Simulation summary

Compound & Symmetry & System & Functional & Remark & Result \\
\hline
Ga4CaO7 & C2/c, monoclinic & carbon-on-gallium substitution (CGa) (site 2 of 2), 1 in 8 & r2SCAN+D3(BJ) & - & substitution energy 4.65 eV \\
MgZn3Se2Te2 & P3m1 & Al substituting for Zn (next to 1 Se and 3 Te), 1 in 12 & MACE-MPA-0 (machine-learned potential) & - & substitution energy 0.24 eV \\
Li5NaTe2F2 & I4/mmm, tetragonal & - & PBEsol & - & mean electronic relative permittivity 4.825; long-wavelength refractive index (mean over directions) 2.196; birefringence (extraordinary less ordinary index) 0.043 \\
MnK2GeF6 & R-3, rhombohedral & (10-10)-oriented surface, 3.5 Å film & r2SCAN & - & largest spin moment on one atom 4.054 μB \\
FeB & Cmcm, orthorhombic & antimony-on-iron substitution (SbFe), 1 in 12 & LDA & - & density of states within about 0.4 eV of the Fermi level 0.803 states/eV per atom; spin polarisation near the Fermi level -44.69 %; net spin moment of the cell 13.2 μB; largest spin moment on one atom 1.480 μB \\
CuRu6Ta5 & Immm, orthorhombic & - & PBEsol & - & density of states within about 0.4 eV of the Fermi level 0.749 states/eV per atom \\
HfSSe & P21/m, monoclinic & - & rev-vdW-DF2 & - & volume 23.5 Å³/atom \\
InIr4Ti3 & P4/mmm, tetragonal & neutral missing titanium atom (VTi) (site 3 of 3), 32-atom cell, from the pure elements & PET-OMat-S (machine-learned potential) & - & formation energy 2.98 eV \\
Bi2CuCs5 & R-3m, rhombohedral & - & r2SCAN & - & electron effective mass 0.19 m_e \\
AlCu3 & P3m1, trigonal & - & r2SCAN-L & - & density of states within about 0.4 eV of the Fermi level 0.304 states/eV per atom \\
Cs2AgBiI4Br2 & I4/mmm & - & LDA & - & calculated band gap 0.77 eV \\
In3Ga3As2Sb4 & P3m1 & neutral Ga vacancy (site 3 of 3), 36-atom cell & LDA & doubtful & net spin moment of the cell 0.362 μB; largest spin moment on one atom 0.081 μB \\
Al2Zn2Sm & I4/mmm, tetragonal & (100)-oriented surface, 6.2 Å film & PBEsol & not the ground state & magnetic moment 1.23 μB/atom \\
MgZn3Se4 & I-42m & - & r2SCAN & - & lattice constant a 5.741 Å; lattice constant c 11.46 Å \\
Hf3Rh2Al3 & P-62m & neutral H interstitial, 24-atom cell & r2SCAN+D3(BJ)+SOC & - & density of states within about 0.4 eV of the Fermi level 0.402 states/eV per atom \\
V2BiDyO8 & I-4m2, tetragonal & - & SevenNet-0 (machine-learned potential) & - & bulk modulus 122 GPa \\
CuAgBa2 & R3m, rhombohedral & (11-20)-oriented surface, 4.6 Å film & PBEsol & - & density of states within about 0.2 eV of the Fermi level 0.611 states/eV per atom \\
VFeSb & P63/mmc & (11-20) surface, 4.3 Å film & PBEsol & doubtful & density of states within about 0.2 eV of the Fermi level 1.140 states/eV per atom; spin polarisation near the Fermi level -16.60 %; largest spin moment on one atom 2.012 μB \\
Al9Y2Sr & R-3m, rhombohedral & neutral missing strontium atom (VSr), 48-atom cell, from the pure elements & MS-PBEl & doubtful: it includes the strain energy of another functional's geometry & formation energy 1.64 eV \\
Ga3NAsSb & Imm2, orthorhombic & - & SevenNet-0 (machine-learned potential) & - & elastic Debye temperature 203.2 K \\
GaInCu2O4 & P-3m1, trigonal & silicon-on-gallium substitution (SiGa), 1 in 4 & PET-OMat-S (machine-learned potential) & - & substitution energy -0.23 eV \\
MgBa2P2 & Ibam, orthorhombic & neutral missing magnesium atom (VMg), 30-atom cell & HSE06 & - & calculated widest gap near the Fermi level 1.403 eV; calculated gap between filled and empty levels 0.000 eV \\
Na4H4ClF7 & Cm & - & PET-MAD-S 1.6+D3(BJ) (machine-learned potential) & - & shear modulus (Hill average) 12.39 GPa; Young's modulus (Hill average) 32.94 GPa; highest zone-centre vibration of the computed cell 2315 cm⁻¹; energy of mixing from NaHF2 and NaHCl2 in the Pnnm structure 19.84 meV/atom; Poisson's ratio (Hill average) 0.329; longitudinal speed of sound in a polycrystal 4.564 km/s \\
Zn2Ca3Sr2 & P-1, triclinic & neutral missing calcium atom (VCa) (4-fold site), 35-atom cell & r2SCAN & - & density of states within about 0.4 eV of the Fermi level 1.038 states/eV per atom \\
SrZrO3 & C2/c & (001) surface, 8.3 Å film & r2SCAN & - & surface energy 1.01 J/m2 \\
AlPtCo5Mo & Amm2, orthorhombic & neutral missing cobalt atom (VCo) (site 3 of 3), 32-atom cell & PBEsol & - & mean outward shift of the defect site's first shell of neighbours -0.021 Å; largest shift of a host atom 0.105 Å \\
Sn3GeS4Se4 & - & sheet & r2SCAN & - & ionization potential 6.28 eV \\
NiAl3 & Pmmm & neutral Ni-on-Al antisite (next to 10 Al and 2 Ni), 32-atom cell, Ni-rich & LDA & doubtful: it includes the strain energy of another functional's geometry & formation energy -1.50 eV \\
Co3Ru2 & C2/m, monoclinic & (100)-oriented surface, 10.9 Å film & PBEsol & doubtful & calculated band gap 0.00 eV \\
B19 PtTi & - & - & r2SCAN+SOC & doubtful: it includes the strain energy of another functional's geometry & formation energy -1.00 eV/atom \\
RhMnCaP2 & I-4m2, tetragonal & - & PBEsol & - & bulk modulus 119 GPa \\
SrZr2Pt2 & I4/mmm & neutral Pt interstitial, 25-atom cell, from the pure elements & LDA & doubtful: it includes the strain energy of another functional's geometry & formation energy -0.93 eV \\